When In4 O8 Si1 [C2/m] (at a pressure of 12 GPa) is calculated with mBJ, the mean electron effective mass is 0.33 m_e.

When C7H7IN2O [P-1] is calculated with DFT-LDA, the mean electron effective mass is 2.97 m_e.

When beta-V2O5 [P2_1/m] is calculated with rev-vdW-DF2 (remark: doubtful), the mean electron effective mass is 1.03 m_e.

We ran mBEEF on Cs1 Na2 Sb1 Se4 [I-42m] (-0.8% axial strain in the [100] direction) and found that its mean electron effective mass is 1.06 m_e.

We ran r²SCAN on TiGeO4 [I41/amd] (on the lattice of ZrGeO4) and found that its mean electron effective mass is 2.77 m_e.

When S4 Ta1 Y1 [P2/m] is calculated with HSE06+D3(BJ) (remark: doubtful), the mean electron effective mass is 0.41 m_e.

When SrZrSe3 [Pnma] (+1% uniaxial strain along [001], other dimensions held) is calculated with r²SCAN, the mean electron effective mass is 0.57 m_e.

We ran GGA-PBEsol on Zn2SnGeN4 [Pmn21] (+0.75% biaxial strain in the (010) plane) and found that its mean electron effective mass is 0.09 m_e.

We ran GGA-PBEsol on InAl2P3 [C2/m] (at 1 GPa) (remark: doubtful) and found that its mean electron effective mass is 0.21 m_e.

We ran r²SCAN on LiCdInTe2Se [P1] (P1 order with 56% unlike pairs) and found that its mean electron effective mass is 0.17 m_e.

We ran rVV10 on C1 S14 [R-3m] (at a pressure of 1 GPa) and found that its mean electron effective mass is 0.47 m_e.

We ran GGA-PBEsol on Hg1 Pb1 Se6 Te4 Zn8 [C2] and found that its mean electron effective mass is 0.17 m_e.

When C10H10FeN4O10 [P-1] (at a pressure of 3 GPa) is calculated with r²SCAN+rVV10, the mean electron effective mass is 2.63 m_e.

We ran BEEF-vdW on Li1 Nb13 O33 [C2/m] and found that its mean electron effective mass is 0.87 m_e.

When ZnSiSbAs [I212121] is calculated with r²SCAN, the mean electron effective mass is 0.09 m_e.

When Cu1 S2 Sc5 Se6 [R3m] is calculated with r²SCAN, the mean electron effective mass is 0.76 m_e.

We ran r²SCAN on Br1 I5 Rb2 V1 [I4mm] (remark: doubtful: the gap is so narrow that the bands may be inverted) and found that its mean electron effective mass is 4.09 m_e.

When Ag1 Al1 Na1 S4 Tl1 [I-4] (with the lattice vectors of CuAgTlAlS4) is calculated with mBJ, the mean electron effective mass is 0.53 m_e.

We ran r²SCAN on AgZnSeH [R-3m] (remark: doubtful) and found that its mean electron effective mass is 0.32 m_e.

We ran HLE16 on Al2 Ba1 O6 Pb1 [R-3] and found that its mean electron effective mass is 0.81 m_e.

We ran r²SCAN on As4 Cd1 Ge2 Mg1 [P1] and found that its mean electron effective mass is 0.06 m_e.

We ran PBEsol+D3 on F4 La2 Se2 Sr1 [I4/mmm] and found that its mean electron effective mass is 0.52 m_e.

When C5H5BrClN [Pca2_1] (at a pressure of 0.5 GPa) is calculated with r²SCAN, the mean electron effective mass is 3.11 m_e.

When Al1 Li1 O2 [P6_3/mmc] (at a pressure of 8 GPa) is calculated with GGA-PBEsol, the mean electron effective mass is 0.49 m_e.